* reaction SiCl2SiCl3* → SiCl3* + SiCl2* on Si-terminated C54-TiSi2(111) precovered with 8.8 Si per nm², 1.36 nm² of surface per periodic cell: harmonic transition-state theory on rev-vdW-DF2 (remark: this method missed its lab check on clean surfaces' barriers; the barrier may be too high, as the path starts above the reactants' lowest state) log10 kf(200 °C) in s⁻¹ 2.3, log10 kf(300 °C) in s⁻¹ 4.1, log10 kf(400 °C) in s⁻¹ 5.4, log10 of the reverse rate coefficient in s⁻¹ per surface site at 300 °C, for unit coverages of the reacting species 2.0
* AlFI* on Al-terminated Al3Ta(110): rev-vdW-DF2 smallest bond length between Al of the adsorbate and Ta of the surface 2.61 Å, minimum Al-Al bond length between adsorbate and surface 2.77 Å, smallest bond length between F of the adsorbate and Al of the surface 1.97 Å, Al–F bond length in the adsorbate 1.82 Å, Al–I bond length in the adsorbate 2.53 Å
* hydrogen-terminated silicon (111) with one Si-H bond per top-layer atom, etch step (*Si)Si(OH)3 + H2O(g) → *SiH + Si(OH)4(g) (H2O breaking the last Si-Si back bond; once the site has reacted with 2 H2O), computational cell spanning 1.15 nm² in the surface plane: r2SCAN+rVV10 (remark: its k-points omit Γ, so the gap may be too wide) highest occupied level of the slab relative to the vacuum level before reaction -4.86 eV, energy of the lowest unoccupied state of the initial slab, referenced to vacuum -3.36 eV
* substrate-free HfO2 film 5 cation layers thick, cut parallel to the (101) plane of the monoclinic P21/c crystal, before adsorption: r2SCAN+rVV10 (remark: the same calculation in HSE06 missed its lab check; the k-mesh can miss a band edge) bulk-referenced IP of the surface with the higher vacuum energy 7.41 eV, ionization energy from the bulk VBM at the surface with the lower vacuum level 6.68 eV
* aluminum grain-boundary diffusion along the CSL Σ5 (210)[001] symmetric tilt boundary in face-centred cubic copper: RPBE (remark: the same calculation in r2SCAN missed its lab check) Al_Cu–V_Cu pair migration barrier along [001] 0.35 eV, Al_Cu–V_Cu pair migration barrier along [1-20] 0.35 eV, migration energy of the Al interstitial or interstitialcy along [001] 0.56 eV, migration energy of the Al interstitial or interstitialcy along [1-20] 0.78 eV
* WS2 (2H polytype, P63/mmc) containing 3.7×10²⁰ As atoms per cm³ on 1% of its S lattice sites, ordered uncharged dopants in a bulk layered crystal, r2SCAN+rVV10-optimized lattice of the undoped material, spin-orbit effects ignored: r2SCAN on r2SCAN+rVV10 geometries (remark: not checked against measurements) valence band maximum minus Fermi energy for the pristine crystal with an equal number of holes in the rigid-band picture 0.268 eV, DOS at the Fermi level in the rigid-band approximation (undoped host, same hole density) 2.1e+21 per eV per cm³
* low-density amorphous structure of InGaZnO4 at 5.53 grams per cubic centimetre, Ga atom (bonded to 4 O; 3.98 Å from the defect) at an O vacancy holding two H (charge +2; as one H on metal and a hydroxyl; the missing O was bonded to 1 In and 2 Ga; nearest metals Ga at 1.7 Å, In at 2.2 Å, Ga at 2.5 Å, Zn at 3.0 Å and Ga at 3.5 Å): LAK on r2SCAN geometries (remark: such values missed their lab check; a learned potential made the glass) C_Q(⁷¹Ga) -23.9 MHz
* gaseous RuF(CO), name: carbonylfluororuthenium: ωB97M-V//ωB97X-D3(BJ) energy change of the anion on relaxation from the neutral geometry -0.20 eV
* outward B diffusion at stepped Mo(321), 1.8 at./nm² of B, subsurface-to-surface migration between the most stable sites, starting depth up to 2.15 Å: BEEF-vdW + harmonic transition-state theory on rescaled rev-vdW-DF2 geometries and vibrations (remark: not checked against measurements) log₁₀ k (T = 200 °C, k in s⁻¹) 2.0, log₁₀ k (T = 300 °C, k in s⁻¹) 4.0, log₁₀ k (T = 400 °C, k in s⁻¹) 5.4
* ordered Hf0.5Zr0.5O2 [Pc, monoclinic], substitutional titanium impurity at the hafnium site (TiHf), polar orthorhombic phase, Hf and Zr in alternate (001) planes, charge -1, spin 1/2, about C1 symmetry, nucleus: O with 2 Zr at 2.12 to 2.24 Å, 1 Ti at 2.14 Å and 1 Hf at 2.21 Å, 2.14 Å from the atom with the most spin: HSE06 isotropic part of the ¹⁷O hyperfine tensor 2.31 MHz, A_dip(¹⁷O) (A∥ = A_iso + 2A_dip) -1.84 MHz, ¹⁷O quadrupolar coupling constant CQ -0.78 MHz, ηQ 0.38, net spin within the atom's Voronoi cell 0.015 electrons, p-orbital spin population in the atom's PAW sphere 0.001 electrons
* the reaction Ni(cyclo[CCHCHCHCH])* → Ni* + cyclo[CCHCHCHCH]* on Si-terminated NiSi2(111): optB88-vdW//rev-vdW-DF2 (remark: this method puts whole depositions too far uphill) reaction energy E_rxn, non-interacting separate adsorbates 0.29 eV
* wurtzite CdS [P6_3mc, hexagonal], interstitial chlorine (Cl_{i}), using elemental reference phases for the atomic chemical potentials: HSE06 (remark: a lower state may be missing; not checked against measurements) formation energy ΔEf with the Fermi level at the center of the bandgap 1.33 eV, most stable charge state with the Fermi level at midgap 1 e, formation energy at the VBM for charge state +1 0.22 eV, formation energy at the VBM for charge state -1 2.47 eV
* ordered In0.75Al0.25As [P-43m, cubic], substitutional tin impurity at the arsenic site (SnAs), ordered compound, μi set to the pure elements: HSE06 (remark: not checked against measurements) formation energy ΔEf with the Fermi level at the center of the bandgap 2.08 eV, most stable charge state with the Fermi level at midgap -1 e, formation energy at the VBM for charge state +1 1.99 eV, formation energy at the VBM for charge state 0 2.09 eV, formation energy at the VBM for charge state -1 2.60 eV
* the aqueous reaction HF + [Si(OH)3(BH3)]⁻ → SiF(OH)3 + [BH4]⁻, undissociated molecules at 1 mol/L in pure water, no explicit solvent: ωB97M-V/SMD//B3LYP-D4 (remark: ωB97M-V favors borates' fluorination far too much, to judge by measurements; the continuum hydrates HF too weakly) Gibbs free energy of reaction at 25 °C -143.2 kJ mol⁻¹, ΔrE (electronic) -135.2 kJ mol⁻¹
* clean Ir(111), O atom (bonded to C and Al, and to Ir of the surface) of intact adsorbed AlMe2(OiPr), surface coverage 0.98 nm⁻²: PBEsol ΔSCF on r2SCAN+rVV10 geometries (remark: not checked against measurements; partly dissociated, with a bond stretched by over 18%) core-level O 1s binding-energy shift (relative to O bonded to C and Al in gaseous AlMe2(OiPr), after adding the adsorbate-free surface's work function) -0.08 eV
* α-quartz SiO2, interstitial iridium (Ir_{i}), μ_tot(q = -1) = 0 μB, μ_tot(q = -2) = 1 μB, q = -2 in a metastable atomic configuration: DD-r2SCAN (remark: from an extrapolated curve; such values missed their lab check) E_rel (q = -2, from the q = -1 geometry) 3.05 eV